Simulation summary

Crystal	System	Functional	Remark	Quadrupole coupling C_Q of ¹¹⁵In [MHz]	Field-gradient asymmetry η
glassy InGaZnO$_4$	In atom (bonded to 5 O; 3.99 Å from the defect) at interstitial H (charge -1; as a hydroxyl; nearest metals Zn at 2.4 Å, Zn at 2.5 Å, Zn at 2.6 Å, In at 2.6 Å and Ga at 2.8 Å)	r2SCAN meta-GGA	such values missed their lab check, which had only other elements; a learned potential made the glass; it may ionize in a larger cell; metals trap two of the electrons, and in HSE06 such forms are almost never as stable as charge +1	109	0.31